formula & symmetry & case & functional & remark & result \\
\hline
ordered W0.5Mo0.5SeTe & P3m1, trigonal & - & PBE+D3(BJ) & - & volume per atom 22 Å³ per atom \\
Co2CO & P-6m2 & - & SevenNet-0 (machine-learned potential) & - & isotropic shear modulus μ (Hill approximation) 34.73 GPa; modulus of elasticity (Hill average) 100.7 GPa; elastic stiffness constant C11 510.5 GPa; elastic stiffness constant C12 426.8 GPa; elastic stiffness constant C13 236.3 GPa; elastic stiffness constant C33 349.4 GPa \\
ordered K0.5Li0.5NbO3 & R3, rhombohedral & - & HSE06@PBE & - & theoretical bandgap 6.0 eV \\
Pb5HgS6 & P-6m2, hexagonal & - & WC & - & theoretical direct gap E_g,dir 1.296 eV \\
SnTe & - & sheet, +0.75% uniaxial strain in its plane, at right angles to a shortest lattice vector & RPBE & doubtful: the k-points may have missed a band edge, or a crossing of bands & ionisation energy 3.8 eV \\
SnSiO4 & Cmmm & +1.6% uniaxial strain along [100] & PBE0@PBE & - & theoretical bandgap 4.6 eV \\
Mo2VReS8 & Pmm2, orthorhombic & biaxial ε_∥ = +1.2%, (010) plane & r2SCAN+D3(BJ) & - & longest Mo–X distance (X = first-shell neighbor) 2.420 Å; out-of-plane strain ε_⊥ for the (010) orientation -0.196 % \\
TiTaCoAl3 & Amm2, orthorhombic & biaxial ε_∥ = +2.25%, (010) plane & vdW-DF-cx & - & volume per atom 15 Å³ per atom \\